First-principles data

Compound & Space group & Theory & Mixing energy relative to YSb and ScSb in the Fm$\bar{3}$m structure [meV per atom] \\
\hline
YScSb2 & P4/mmm & GGA-PBE & 34.09 \\